CoSi₂ (cobalt disilicide) (Fm3̄m), unsupported (110) film with a thickness of 0.38 nm, made, 2-layer slab by r2SCAN meta-GGA → Fermi-level DOS per atom 0.548 states/(eV atom)